Simulation summary

According to LAK, AgAsS (Pnma, no. 62) (remark: doubtful: it includes the strain energy of another functional's geometry) has a formation energy per atom of -0.20 eV/atom.

According to r²SCAN, CaAg2Ga (Pnma) has a formation energy per atom of -0.33 eV/atom.

According to SevenNet-0+D3(BJ) (machine-learned potential), Cl substituting for Se (next to 3 Mg and 1 Zn) in MgZn5S4Se2 (P3m1) (1 in 6) has an energy of substitution of -0.89 eV.

According to vdW-DF2, Sr substituting for Y in YAg2Si2 (I4/mmm) (1 in 5) (remark: doubtful: it includes the strain energy of another functional's geometry) has an energy of substitution of -0.19 eV.

At the HSE12s level, Ti₃Co₂Si₃ (Cmcm, no. 63) shows an atomic volume of 13.1 Å³/atom.

According to PBEsol+D3, the Va_Sb⁰ defect (next to 3 Al and 1 Ga) in Ga₅Al₂As₅Sb₂ (Cm, no. 8) (42-atom host supercell) (remark: doubtful: the moment doesn't fit the electron count, so bands are partly filled on this k-mesh) has a theoretical occupied-unoccupied gap of 0.000 eV.

At the BEEF-vdW level, the Nᵢ⁰ defect in Y₃Al₄Ge₂ (P31m, no. 157) (27-atom supercell, elemental reference states) (remark: doubtful: it includes the strain energy of another functional's geometry) shows a formation energy E_f of -1.73 eV.

At the HSE06 level, Mg₂MoWSe₈ (P2, no. 3) shows a N(E) within ~0.4 eV of E_F of 0.162 states/eV per atom.

At the HSE06 level, YBiV₂O₈(100) (I4̄m2, no. 119) (7.2 Å thick) shows a mean NN distance of 1.779 Å, a film thickness (nucleus to nucleus) of 6.365 Å and a minimum interatomic distance of 1.619 Å.

At the PBEsol level, the (101) surface of Au8Al (I4/mmm) (10.8 Å film) shows a surface energy γ of 1.18 J/m^2.

According to HSE06, Be₂Si₂As₃P (C2, no. 5) has a density of 3.752 g/cm^3, a mean NN distance of 2.227 Å, a lattice parameter a of 11.75 Å, a cell parameter along the b axis of 5.273 Å, a cell length c of 5.267 Å and an angle between the a and c axes of the conventional cell of 116.5 °.

At the MACE-MPA-0 (machine-learned potential) level, Ba₂Ti₃Se₈(110) (C2/m, no. 12) (13.2 Å thick) shows a surface energy γ of 0.16 J/m^2.